interstitial H near the interface of SiO2 on relaxed Si0.25Ge0.75(001), amorphous SiO2 layer, 5.7 Å away from interface 2, bonded to 1 oxygen when the charge is +1 and to 1 silicon when it is -1 by HSE06 (remark: one site in one model; one charge is only metastable; this method missed its lab check) -> +1/0 CTL relative to the Si0.25Ge0.75 VBM 0.84 eV, depth of the (+1/0) level below the Si0.25Ge0.75 conduction band minimum -0.01 eV, Et − Ev (+1/0), a-SiO2 5.22 eV, trap level (+1/0) below EC of a-SiO2 2.25 eV